Calculated properties

Nb8NiPt3 [I4mm, #107] / MACE-MPA-0 (machine-learned potential) / bulk modulus 204 GPa
Ti2Mo5 [R-3m, #166] / PET-MAD-S 1.6 (machine-learned potential) / bulk modulus 174 GPa
Na2NiSe2 [Cmc21] / DFT-r2SCAN / bulk modulus 39 GPa
Y6C3BrCl5 [Cm, #8] / PET-MAD-S 1.6+D3(BJ) (machine-learned potential) / bulk modulus 35 GPa
Fe3Pd2Pt2Ni2 [Cm, #8] / EAM (force field) / bulk modulus 184 GPa
K2TlCl3 [Immm, #71] / DFT-r2SCAN / bulk modulus 20 GPa
AuPO4 [I-4] / MACE-MPA-0 (machine-learned potential) / bulk modulus 51 GPa
Ta4W3 [Cm] / DFT-PBEsol / bulk modulus 251 GPa
spinel CdAl2O4 [Fd-3m, #227] / DFT-PBEsol / bulk modulus 187 GPa
BaPtGa [P2_13, #198] / DFT-PBEsol / bulk modulus 58 GPa
ordered WS1.5Te0.5 [C2/m, #12] / PET-OMAD-S+D3(BJ) (machine-learned potential) / bulk modulus 75 GPa
CaPb2Br6 [C2/m] / rVV10 / bulk modulus 21 GPa
Au3TaSe3S [R3m, #160] / PET-OMat-S (machine-learned potential) / bulk modulus 28 GPa
Hf3Pd2NiGaAl2 [Amm2, #38] / DFT-PBEsol / bulk modulus 157 GPa
K3ScTa2O9 [P-3m1, #164] / MACE-MPA-0 (machine-learned potential) / bulk modulus 125 GPa
BaCaGa [P4/nmm] / MACE-MPA-0 (machine-learned potential) / bulk modulus 22 GPa